formula; symmetry; case; theory; remark; result
single N-for-O substitution in amorphous-phase InGaZnO4; -; O site, original bond lengths Zn–O 1.97 Å, Ga–O 2.01 Å, In–O 2.11 and 2.54 Å, E_F at the CBM, referenced to ½N2 and ½O2; DD-PBE0; "a learned potential made the glass; not checked against measurements, and a related check on crystals missed; a single hole may be bound too weakly; one site in one model"; formation energy (charge 0) 4.82 eV
clean Si(111)-2×2 with adatoms; -; band of the scissor of BH2 bonded to Si (one mode per cell) at the reacting site after the step BH3(g) → BH2* + H* (at an adatom and the nearest rest atom (bare Si and bare Si)), 1.5 nm² per periodic cell; DFT (PBEsol); "not checked against measurements; the product may have lower forms"; infrared intensity (per cell, field normal to the surface) 2.5 km/mol
α-Ga2O3; R-3c; Mg on Ga's site; DD-RSH-CAM; "a charge may not be stable; this method missed its lab check on levels"; emission width at 300 K (electron capture at charge 0) 0.79 eV
the aqueous cleavage of the Sn-O bond of Sn(OH)3-OIn(OH)2(H2O) (a cluster model of an oxide of In, Ga, Zn or Sn, such as IGZO or ITO) by F⁻; -; 3 further explicit waters, etchant at 1 mol/L, a path on which the metal first binds the new group; ωB97M-V/SMD//B3LYP-D4; "this method missed its lab check; the change with temperature is unreliable; the metal has fewer neighbors than in many solids, so may react far more easily than its film; the metal may hold too few waters; ωB97M-V's barriers on metals are below measured ones; forms with a further bridge, which can be much lower, were left out"; "Gibbs energy barrier at 80 °C (largest rise from the reactants or any minimum reached first) 41.3 kJ/mol; log10 of the Eyring rate per bond in s⁻¹ (80 °C, 1 mol/L of etchant) 6.8"
4H-SiC; P6_3mc; fluorine–vacancy complex (F(C)–V(C)), 4H polytype, charge +2, spin 1/2, on the quasi-cubic site of C and the quasi-cubic site of C, about C1 symmetry, nucleus: F with 2 Si at 1.88 to 1.90 Å, part of the defect, 3.73 Å from the atom with the most spin; HSE06 hybrid DFT; "rough, as it's sensitive to the k-mesh; in a test radical the isotropic part was over 25% off the all-electron value"; "principal ¹⁹F hyperfine value (smallest in size) -32.3 MHz; principal ¹⁹F hyperfine value (middle in size) -35.5 MHz; principal ¹⁹F hyperfine value (largest in size) -37.7 MHz; core-polarization part of the isotropic ¹⁹F hyperfine coupling -0.11 MHz"
gas-phase protolysis Pt(CH3)2(cod) + HCl → Pt(CH3)(cod)Cl + CH4; -; cod: 1,5-cyclooctadiene; PW6B95-D3(BJ)//ωB97X-D3(BJ); the same calculation in ωB97M-V missed its lab check on transition metals' reaction enthalpies; reaction enthalpy at 298 K -128.4 kJ/mol
baddeleyite-type HfO2; -; zirconium–oxygen complex (Zr(Hf)–O(i)), charge -2, atom: Hf with 8 O at 2.05 to 2.36 Å, 2.1 Å from the defect; r2SCAN meta-GGA; -; "Bader charge of Hf (ground state) 2.62 e; change in the Bader charge of Hf (from the perfect crystal) -0.03 e"
splitting of CH3NH2* into CH3* + NH2* on the mixed aluminum/scandium-terminated Al3Sc(111) surface; -; -; RPBE//rev-vdW-DF2; -; "activation barrier from the adsorbed reactant 2.01 eV; energy of the transition state relative to the gas-phase reactant 1.36 eV"
clean Cu(111) single-crystal surface; -; ordered monolayer of the carboxylic acid C19H38O2 (R-COOH → RCOO* + ½ H2, R = octadecyl), packing density 3.64 molecules/nm², 1 per supercell; optB88-vdW on rev-vdW-DF2 geometries; "this kind of calculation missed its lab check; such changes were mostly too negative; noisy by about 0.05 eV"; change in work function on coating -0.81 eV
amorphous oxide of In and Ga in the atomic ratio 2:1; -; "In atom (with a share of the trapped electrons; neighbours O at 2.10, 2.14, 2.16 and 2.32 Å; nearest metal In at 2.79 Å; 2.38 Å from the defect) at interstitial H (charge -1; as a hydroxyl; nearest metals Ga at 2.4 Å, In at 2.4 Å, Ga at 2.4 Å, In at 2.7 Å and Ga at 2.7 Å)"; HSE06 on r2SCAN geometries; "such values missed their lab check, which had only other elements; a learned potential made the glass; the structure isn't a minimum in HSE06; metals trap two of the electrons, and in HSE06 such forms are almost never as stable as charge +1"; "quadrupole coupling C_Q of ¹¹⁵In 387 MHz; field-gradient asymmetry η 0.40"
amorphous SiO2 with 4.1 OH per nm²; -; "etch step (*O)2Si(OH)2 + H2O(g) → (*O)Si(OH)3 + *OH (H2O breaking the Si-O back bond, with a neighbouring group of the surface as the proton's relay; once the site has reacted with 1 H2O), at the Si that starts bonded to O at 1.61, O at 1.63, O at 1.63 and O at 1.63 Å, whose 1.63 Å bond breaks, 1.45 nm² cell"; r2SCAN+rVV10; "one patch of a glass that a learned potential made; one site of one small amorphous model; the surface is metastable, as it has a lower form; charges from the smooth valence density"; "total Bader charge of the atoms that came from the gas (at the transition state) -0.07 e; total Bader charge of the atoms that came from the gas (with the products adsorbed) -0.11 e"
gaseous WCl5(OMe2); -; name: pentachloro(dimethyl ether)tungsten; ωB97X-D3(BJ); -; largest Cl-W-O angle 179 degrees